Relaxed structures from a DFT study of Zr at the Σ11 (113)[1-10] symmetric tilt grain boundary in fcc Al

They can include metastable forms and reference structures, such as a clean host or a free molecule. Learned potentials proposed many of the starting structures, and made any amorphous part.

A slab (Al153Zr), relaxed in r2SCAN with the first 21 atoms held:
154
Lattice="9.8863 4.6841 0 0 9.3683 0 0 0 38.39" pbc="T T F"
Al 2.116 4.889 18.475
Al 4.94 4.889 18.475
Al 7.765 4.889 18.475
Al 0.703 9.573 18.475
Al 3.528 9.573 18.475
Al 6.353 9.573 18.475
Al 9.177 9.573 18.475
Al 2.116 2.359 19.804
Al 4.94 2.359 19.804
Al 0.704 7.043 19.804
Al 3.528 7.043 19.804
Al 6.353 7.043 19.804
Al 9.177 7.043 19.804
Al 7.765 11.727 19.804
Al 2.116 4.893 21.148
Al 4.94 4.893 21.148
Al 7.765 4.893 21.148
Al 0.703 9.577 21.148
Al 3.528 9.577 21.148
Al 6.353 9.577 21.148
Al 9.177 9.577 21.148
Zr 2.12 2.119 6.418
Al 0.723 6.94 6.463
Al 3.523 6.941 6.46
Al 6.315 7.016 6.469
Al 9.094 7.042 6.452
Al 5.034 11.721 6.458
Al 7.813 11.695 6.471
Al 0.719 4.398 7.541
Al 3.527 4.398 7.545
Al 9.255 4.472 7.508
Al 4.876 9.152 7.515
Al 6.419 4.473 7.571
Al 7.713 9.154 7.576
Al 2.123 8.993 7.691
Al 0.723 1.884 8.861
Al 3.519 1.878 8.862
Al 2.124 6.526 8.888
Al 4.948 6.561 8.857
Al 7.774 6.579 8.86
Al 9.184 11.244 8.855
Al 6.355 11.261 8.865
Al 2.127 4.029 10.05
Al 4.94 4.039 10.02
Al 7.772 4.029 10.013
Al 6.365 8.714 10.013
Al 9.201 8.724 10.019
Al 0.684 8.697 10.054
Al 3.568 8.697 10.051
Al 2.123 1.48 11.275
Al 0.712 6.163 11.283
Al 3.538 6.162 11.285
Al 6.363 6.159 11.263
Al 9.189 6.162 11.26
Al 4.944 10.848 11.261
Al 7.769 10.845 11.264
Al 0.705 3.613 12.477
Al 3.539 3.615 12.474
Al 6.357 3.614 12.454
Al 2.122 8.296 12.473
Al 4.952 8.298 12.469
Al 7.773 8.294 12.454
Al 9.176 12.982 12.467
Al 0.707 1.054 13.681
Al 2.119 5.736 13.687
Al 4.945 5.735 13.685
Al 7.769 5.735 13.681
Al 3.534 10.423 13.679
Al 6.355 10.419 13.68
Al 9.181 10.418 13.684
Al 2.116 3.176 14.899
Al 4.942 3.176 14.892
Al 0.703 7.863 14.895
Al 3.53 7.863 14.894
Al 6.359 7.86 14.891
Al 9.177 7.86 14.894
Al 7.762 12.542 14.89
Al 0.701 5.312 16.095
Al 3.527 5.313 16.093
Al 6.351 5.309 16.089
Al 9.178 5.31 16.088
Al 2.115 9.994 16.085
Al 4.939 9.995 16.09
Al 7.764 9.994 16.088
Al 0.703 2.753 17.328
Al 3.528 2.753 17.328
Al 2.117 7.438 17.33
Al 4.943 7.436 17.327
Al 7.764 7.439 17.331
Al 6.351 12.123 17.331
Al 9.174 12.121 17.328
Al 0.707 2.755 22.277
Al 3.529 2.755 22.276
Al 2.118 7.44 22.276
Al 4.943 7.439 22.276
Al 7.769 7.439 22.279
Al 6.354 12.124 22.277
Al 9.178 12.124 22.279
Al 0.705 5.318 23.539
Al 3.531 5.317 23.539
Al 6.356 5.316 23.537
Al 9.18 5.319 23.538
Al 2.118 10.002 23.538
Al 4.943 10.002 23.538
Al 7.767 10.002 23.537
Al 2.126 3.188 24.703
Al 4.95 3.188 24.705
Al 0.714 7.872 24.704
Al 3.538 7.872 24.705
Al 6.361 7.871 24.704
Al 9.186 7.872 24.705
Al 7.776 12.555 24.707
Al 0.72 1.071 25.956
Al 2.131 5.755 25.956
Al 4.956 5.754 25.956
Al 7.78 5.755 25.956
Al 3.543 10.44 25.956
Al 6.369 10.439 25.956
Al 9.193 10.439 25.957
Al 0.723 3.618 27.129
Al 3.547 3.619 27.128
Al 6.373 3.619 27.129
Al 2.135 8.302 27.13
Al 4.959 8.301 27.129
Al 7.784 8.302 27.129
Al 9.197 12.987 27.13
Al 2.142 1.488 28.393
Al 0.73 6.172 28.393
Al 3.554 6.172 28.393
Al 6.379 6.172 28.392
Al 9.204 6.171 28.393
Al 4.968 10.855 28.392
Al 7.792 10.856 28.392
Al 2.139 4.02 29.53
Al 4.964 4.021 29.53
Al 7.789 4.02 29.532
Al 0.727 8.705 29.532
Al 3.552 8.704 29.533
Al 6.376 8.705 29.533
Al 9.201 8.705 29.531
Al 0.73 1.878 30.858
Al 3.553 1.879 30.857
Al 2.14 6.562 30.859
Al 4.965 6.563 30.856
Al 7.79 6.563 30.857
Al 6.38 11.247 30.856
Al 9.203 11.247 30.857
Al 0.73 4.419 31.929
Al 3.556 4.42 31.928
Al 6.379 4.421 31.929
Al 9.204 4.421 31.93
Al 2.143 9.104 31.93
Al 4.969 9.105 31.932
Al 7.791 9.106 31.932
